Computed values

Crystal, Symmetry, Case, Functional, Remark, Result
β-Ga2O3, -, "Ga-site Na (Na_Ga), Ga_oct site, defect charge -2", HSE, -, on-site force constant of Na (softest direction) 5.7 eV/Å²; on-site force constant of Na (intermediate direction) 9.0 eV/Å²; on-site force constant of Na (stiffest direction) 9.7 eV/Å²
w-AlN, -, "Al-site Na (Na_Al), defect charge of -2", GGA-PBEsol, -, on-site force constant of Na (softest direction) 7.6 eV/Å²; on-site force constant of Na (intermediate direction) 9.4 eV/Å²; on-site force constant of Na (stiffest direction) 9.4 eV/Å²
BN, F-43m, "Na at an interstitial site (Na_i), defect charge of +1", GGA-PBEsol, -, on-site force constant of Na (in any direction) 44.0 eV/Å²
4H-SiC, -, "C-site Na (Na_C), 4H structure, Na relaxed to an interstitial-like position next to the vacant hexagonal carbon site, defect charge +3", HSE, "from a small supercell, whose images affect the defect strongly", on-site force constant of Na (softest direction) 4.5 eV/Å²; on-site force constant of Na (intermediate direction) 11.3 eV/Å²; on-site force constant of Na (stiffest direction) 15.0 eV/Å²